{"formula": "Rh(acac)(cod) adsorbed on Rh(111) precovered with 11.4 Al per nm²", "case": "1.57 nm² cell, acac: acetylacetonate, cod: 1,5-cyclooctadiene", "xc": "r²SCAN+rVV10//rev-vdW-DF2", "remark": "the same calculation in rev-vdW-DF2 missed its lab check on clean surfaces; a bond is so stretched that an adsorbate may be little more than its pieces; the layer has a lower arrangement that the search missed; the search may have missed a lower arrangement of the layer; the slab's lower magnetic state isn't used; it binds differently on the clean surface", "change in E_ads with respect to the pristine surface (positive = less strongly bound) [eV]": -1.17}
{"formula": "Mo(N(CH3)2)4 adsorbed on Al-precovered Mo(110) (14.3 Al/nm²)", "case": "1.75 nm² cell", "xc": "rev-vdW-DF2", "remark": "this method missed its lab check on clean surfaces; an adsorbed state may be short-lived; it binds differently on the clean surface", "change in E_ads with respect to the pristine surface (positive = less strongly bound) [eV]": 2.99}
{"formula": "CH3CH2I* on cod-precovered Ru(0001) (1.3 cod/nm²)", "case": "1.59 nm² cell, cod: 1,5-cyclooctadiene", "xc": "rev-vdW-DF2", "remark": "this method missed its lab check on clean surfaces; the clean surface's cell may differ in width", "change in E_ads with respect to the pristine surface (positive = less strongly bound) [eV]": 0.21}
{"formula": "Si3H8 adsorbed on Co/Si-terminated CoSi(100) precovered with 4.3 PF3 per nm²", "case": "1.17 nm² cell", "xc": "optB88-vdW//rev-vdW-DF2", "remark": "the same calculation in rev-vdW-DF2 missed its lab check on clean surfaces; an adsorbate has partly split; an adsorbed state may be short-lived; it may split as it lands", "change in E_ads with respect to the pristine surface (positive = less strongly bound) [eV]": 1.90}
{"formula": "CH3O adsorbed on Ir(111) precovered with 1.9 (Cp) per nm²", "case": "1.61 nm² cell", "xc": "RPBE//rev-vdW-DF2", "remark": "the same calculation in rev-vdW-DF2 missed its lab check on clean surfaces; the layer has a lower arrangement that the search missed; the clean surface's cell may differ in width", "change in E_ads with respect to the pristine surface (positive = less strongly bound) [eV]": 0.04}